formula	symmetry	functional	density of states within about 0.2 eV of the Fermi energy [states/eV per atom]
Zr2NiSi2	P4/mbm, tetragonal	LDA	0.477
V2NiSi2	Immm	r²SCAN	0.450